First-principles data

1. Zn2Cl3Br [Pmm2, orthorhombic], Al_Zn defect (next to 2 Br and 2 Cl), substituted fraction x = 1/8: r2SCAN+D3(BJ) a-axis length 3.769 angstrom, unit cell dimension b 3.739 angstrom, c-axis length 10.98 angstrom, average distance from the dopant site to its 4 nearest neighbors 2.231 angstrom, ΔV_atom/V_atom 3.636 %
2. MgVSiO5 [Cc], neutral V vacancy, 32-atom cell: r2SCANh calculated max. energy gap near E_F 1.895 eV, calculated energy gap between occupied and unoccupied states 1.895 eV, net magnetic moment of the simulation cell (spin only) 1 μB, highest spin magnetic moment among all atomic sites 0.608 μB
3. NiAl3 [Pnma], (001) surface, 7.2 Å film: BEEF-vdW (remark: doubtful: it includes the strain energy of another functional's geometry) E_surf 1.36 J/m²
4. (11-20) BiGaTeO6 surface [P312, trigonal], slab thickness = 10.4 Å: r2SCAN E_surf 1.15 J/m²
5. Hf4Ni2AsP [P-1, triclinic]: MACE-MPA-0 (machine-learned potential) volume per atom 16.6 Å³ per atom
6. TiVZn4 [P4/mmm, tetragonal]: PBEsol volume per atom 13.8 Å³ per atom
7. BaEuH2Cl2 [Imma, orthorhombic]: r2SCAN G_VRH 21.53 GPa, polycrystalline Young's modulus (Hill) 54.44 GPa, maximum zone-centre phonon frequency ω_max of the modelled cell 935.9 cm⁻¹, highest spin magnetic moment among all atomic sites 6.825 μB, ΔH_mix relative to EuHCl (P4/nmm) and BaHCl (P4/nmm) 21.69 meV/atom, Poisson's ratio ν_H in the Hill approximation 0.265
8. NbW3S6Se2 [P3m1, trigonal]: r2SCAN+D3(BJ) a-axis length 3.239 angstrom, c-axis length 25.01 angstrom
9. HfSnTe4 [P3m1], I substituting for Te (site 3 of 4), 1 in 16: r2SCAN+D3(BJ) substitution energy -0.30 eV
10. MnP-type palladium monosilicide: r2SCAN electronic DOS in a window of about ±0.2 eV centered on the Fermi energy 0.230 states/eV per atom
11. AuCu4Si [C2/m, monoclinic], neutral Cu_Au defect, supercell size: 24 atoms, reference: pure elements: MACE-MPA-0 (machine-learned potential) E_f 0.24 eV
12. (001) SrLaAu3 surface [Cmcm, orthorhombic], slab thickness = 4.6 Å: PBEsol E_surf 0.91 J/m²
13. ZrTeSe4 [C2/m, monoclinic]: r2SCAN+D3(BJ) average electron effective mass 0.16 m_e
14. (11-20) Mg2Pd4In3 surface [P-3m1, trigonal], slab thickness = 4.5 Å: vdW-DF2 WF 4.37 eV
15. Ag2GaBO4 [I-4, tetragonal]: PBEsol volume per atom 11.1 Å³ per atom
16. TaCo8 [I4/mmm], (110) surface, 10.6 Å film: PBEsol+DMFT highest long-lived on-site d-electron moment in the paramagnetic (PM) phase 1.457 μB, instantaneous d-shell moment (maximum over sites) 1.804 μB
17. (11-20) TiNb3CN3 surface [R3m, rhombohedral], slab thickness = 4.6 Å: HSE03 electronic DOS in a window of about ±0.2 eV centered on the Fermi energy 0.487 states/eV per atom
18. RbKZrCl6 [I-4, tetragonal]: HSE06 calculated E_gap 5.10 eV
19. In3Al3NP5 [P3m1, trigonal], Fe_Al defect (site 1 of 3), substituted fraction x = 1/9: PBEsol (remark: doubtful: the moment doesn't fit the electron count, so bands are partly filled on this k-mesh) net magnetic moment of the simulation cell (spin only) 4.701 μB, highest spin magnetic moment among all atomic sites 3.166 μB
20. MnCo6P4 [P-6m2, hexagonal]: r2SCAN (remark: doubtful) formation energy per atom -0.52 eV per atom
21. CrZn4 [I4/m], (110) surface, 8.4 Å film: PBEsol (remark: doubtful) spin polarization ratio near the Fermi energy -10.74 %
22. molybdenum(IV) telluride [P-6m2, hexagonal], two-dimensional crystal, N = 4 layers: r2SCAN+rVV10 cleaving energy 0.34 J/m²
23. Hf2PtSe3Te3, two-dimensional crystal: HSE06 calculated max. energy gap near E_F 0.906 eV, calculated energy gap between occupied and unoccupied states 0.906 eV
24. Ra2ScPtO6 [Fm-3m, cubic], N_O defect, substituted fraction x = 1/24: r2SCAN substitution energy 4.18 eV
25. Sr2GaSbP [P21/m]: HSE06 (remark: doubtful: it includes the strain energy of another functional's geometry) formation energy per atom -0.89 eV per atom
26. ZrVCo4 [F-43m]: HSE06 (remark: doubtful: the cells may be in different spin or electronic states, so their differences needn't come from the stated change) electronic DOS in a window of about ±0.4 eV centered on the Fermi energy 0.495 states/eV per atom, spin polarization ratio near the Fermi energy -22.03 %, highest spin magnetic moment among all atomic sites 1.792 μB
27. SrTiP2O8 [C2/c, monoclinic], As_P defect, substituted fraction x = 1/8: mBEEF (remark: doubtful: it includes the strain energy of another functional's geometry) substitution energy 4.32 eV
28. SrPdRhGe2 [P4/nmm, tetragonal], neutral Ge_Rh defect, supercell size: 30 atoms, reference: pure elements: HSE06 (remark: doubtful: it includes the strain energy of another functional's geometry) E_f 2.22 eV
29. Sr3Al2SnO9 [P-3m1], neutral H interstitial, 45-atom cell, from the pure elements: rev-vdW-DF2 (remark: doubtful: it includes the strain energy of another functional's geometry) E_f -1.14 eV
30. CaIr2SiGe [I4mm, tetragonal], neutral V_Ir defect, supercell size: 25 atoms, reference: pure elements: MS1 (remark: doubtful: it includes the strain energy of another functional's geometry) E_f 1.95 eV
31. HfSbS4, sheet: BEEF-vdW electronic DOS in a window of about ±0.4 eV centered on the Fermi energy 0.262 states/eV per atom
32. VNbW2O10 [P4mm, tetragonal], neutral Vac_O defect (next to 1 Nb), supercell size: 28 atoms: HSE06 (remark: doubtful) calculated max. energy gap near E_F 1.849 eV, net magnetic moment of the simulation cell (spin only) 2 μB